adsorbed cyclo-C(CH$_2$CH$_3$)CH$_2$CH$_2$CH$_2$CH$_2$CH on the (321) surface of molybdenum / rev-vdW-DF2 / nearest surface Mo distance from adsorbate C 2.19 Å / nearest surface Mo distance from adsorbate H 2.02 Å / longest C-C bond length in the adsorbate 1.53 Å / C–H bond length in the adsorbate 1.17 Å